## monoclinic (P21/c) ZrO2 with Sc on 6.25% of the cation sites and compensating vacancies on 1.56% of the O sites, clamped to the polar phase's (111) plane at +3% biaxial strain, in its own lowest orientation, one quasi-random Zr30Sc2O63 cell
HSE06 on r²SCAN+rVV10 geometries results
remark: not checked against measurements; the polar phase is strongly distorted
highest occupied state relative to that of the polar Pca2_1 film (anion alignment): -0.19 eV
CBO with respect to the polar Pca21 film, aligned at the anions: -0.27 eV

## HfO2 in space group Pca2₁ (No. 29), +1% biaxial strain relative to the polar phase's (011) plane, lowest-energy orientation for this phase
HSE06 on r²SCAN+rVV10 geometries results
remark: not checked against measurements
highest occupied state relative to that of the polar Pca2_1 film (anion alignment): 0.00 eV
CBO with respect to the polar Pca21 film, aligned at the anions: 0.00 eV

## Hf0.5Zr0.5O2:Ti (Pca2₁, Ti on 6.25% of cation sites), epitaxially strained to the (001) plane of the polar phase at +1% biaxial strain, in its own lowest-energy orientation, single Hf15Zr15Ti2O64 SQS
HSE06 on r²SCAN+rVV10 geometries results
remark: not checked against measurements
highest occupied state relative to that of the polar Pca2_1 film (anion alignment): -0.01 eV
CBO with respect to the polar Pca21 film, aligned at the anions: 0.01 eV

## gadolinium-doped ZrO2, antipolar orthorhombic phase (Pbca), 6.25% of cation sites doped, 1.56% of oxygen sites vacant as compensation, epitaxially strained to the (001) plane of the polar phase at +2% biaxial strain, in its own lowest-energy orientation, single Zr30Gd2O63 SQS
HSE06 on r²SCAN+rVV10 geometries results
remark: not checked against measurements; 4f levels left out
highest occupied state relative to that of the polar Pca2_1 film (anion alignment): -0.09 eV
CBO with respect to the polar Pca21 film, aligned at the anions: -0.09 eV

## antipolar orthorhombic (Pbca) ZrO2 with Ti on 6.25% of the cation sites, clamped to the polar phase's (111) plane at -1% biaxial strain, in its own lowest orientation, one quasi-random Zr30Ti2O64 cell
HSE06 on r²SCAN+rVV10 geometries results
remark: not checked against measurements
highest occupied state relative to that of the polar Pca2_1 film (anion alignment): -0.11 eV
CBO with respect to the polar Pca21 film, aligned at the anions: -0.15 eV

## o-HfO2 (Pca2₁, polar) with 1.56% of O sites vacant and uncompensated, epitaxially matched to polar-phase (111) at +2% in-plane biaxial strain, oriented to minimize its own energy, Hf32O63 cell
HSE06 on r²SCAN+rVV10 geometries results
remark: not checked against measurements
highest occupied state relative to that of the polar Pca2_1 film (anion alignment): 0.00 eV
CBO with respect to the polar Pca21 film, aligned at the anions: 0.00 eV

## lanthanum-doped Hf0.5Zr0.5O2, antipolar orthorhombic phase (Pbca), 6.25% of cation sites doped, 1.56% of oxygen sites vacant as compensation, epitaxially strained to the (001) plane of the polar phase at +1% biaxial strain, in its own lowest-energy orientation, single Hf15Zr15La2O63 SQS
HSE06 on r²SCAN+rVV10 geometries results
remark: not checked against measurements
highest occupied state relative to that of the polar Pca2_1 film (anion alignment): -0.04 eV
CBO with respect to the polar Pca21 film, aligned at the anions: 0.17 eV

## tetragonal (P42/nmc) Hf0.5Zr0.5O2 doped with 6.25 at.% Ge (cation basis), epitaxially strained to the (111) plane of the polar phase at 0% biaxial strain, in its own lowest-energy orientation, single Hf15Zr15Ge2O64 SQS
HSE06 on r²SCAN+rVV10 geometries results
remark: not checked against measurements
highest occupied state relative to that of the polar Pca2_1 film (anion alignment): -0.10 eV
CBO with respect to the polar Pca21 film, aligned at the anions: 0.31 eV

## polar orthorhombic Hf0.5Zr0.5O2 (space group 29) with cation-site Mg at 3.12% and compensating O vacancies on 1.56% of the O sublattice, epitaxially strained to the (111) plane of the polar phase at -3% biaxial strain, in its own lowest-energy orientation, single Zr16Hf15MgO63 SQS
HSE06 on r²SCAN+rVV10 geometries results
remark: not checked against measurements
highest occupied state relative to that of the polar Pca2_1 film (anion alignment): 0.00 eV
CBO with respect to the polar Pca21 film, aligned at the anions: 0.00 eV

## strontium-doped ZrO2, antipolar orthorhombic phase (Pbca), 3.12% of cation sites doped, 1.56% of oxygen sites vacant as compensation, epitaxially strained to the (001) plane of the polar phase at +1% biaxial strain, in its own lowest-energy orientation, single Zr31SrO63 SQS
HSE06 on r²SCAN+rVV10 geometries results
remark: not checked against measurements
highest occupied state relative to that of the polar Pca2_1 film (anion alignment): -0.11 eV
CBO with respect to the polar Pca21 film, aligned at the anions: 0.24 eV

## tetragonal (P42/nmc) ZrO2 with Ba on 3.12% of the cation sites and compensating vacancies on 1.56% of the O sites, clamped to the polar phase's (111) plane at -1% biaxial strain, in its own lowest orientation, one quasi-random Zr31BaO63 cell
HSE06 on r²SCAN+rVV10 geometries results
remark: not checked against measurements
highest occupied state relative to that of the polar Pca2_1 film (anion alignment): -0.05 eV
CBO with respect to the polar Pca21 film, aligned at the anions: 0.20 eV

## antipolar orthorhombic Pbca Hf0.5Zr0.5O2 with a cerium cation fraction of 6.25%, epitaxially strained to the (001) plane of the polar phase at +1% biaxial strain, in its own lowest-energy orientation, single Hf15Zr15Ce2O64 SQS
HSE06 on r²SCAN+rVV10 geometries results
remark: not checked against measurements
highest occupied state relative to that of the polar Pca2_1 film (anion alignment): -0.12 eV
CBO with respect to the polar Pca21 film, aligned at the anions: 0.06 eV